First-principles data

Crystal, Case, Theory, Remark, Result
otherwise clean AlAs(110) surface, "reaction In(CH3)2* → InCH3* + CH3* (decomposition of an adsorbed fragment; the group's CH3 moves to a surface Al atom that is three or more bonds from its site, and its In atom bonds to a surface As atom that is two bonds from its site) at two bonded surface atoms (Al-CH3 and As-In(CH3)2), 1.36 nm² slab cell", transition-state theory on rev-vdW-DF2//r2SCAN+rVV10, r2SCAN+rVV10 missed its lab check on barriers, log10 of the rate constant of crossing the barrier in s⁻¹ (400 °C) 10.8; log10 of the rate constant of crossing the barrier in s⁻¹ (550 °C) 11.1; log10 of the rate constant of crossing the barrier in s⁻¹ (700 °C) 11.2
"a 5-atom Mg cluster on hydroxylated monoclinic HfO2(-111), with 2.3 terminal OH and 2.3 bridging OH per nm²", unreacted with the surface, rev-vdW-DF2, the same calculation in r2SCAN+rVV10 missed its lab check, energy of the heaped or upright form less the flat-lying form 0.14 eV